An O atom (bonded to 1 In and 2 Ga; 3.79 Å from the defect) at an O vacancy (charge 0; the missing O was bonded to 3 In and 1 Ga; nearest metals Ga at 1.8 Å, In at 2.0 Å, In at 2.3 Å, In at 2.6 Å and Ga at 3.6 Å) in a-InGaZnO₄ was studied in LAK on r2SCAN geometries (remark: such values missed their lab check; a learned potential made the glass; it may ionize in a larger cell), where its oxygen-17 quadrupolar coupling C_Q equals 5.05 MHz.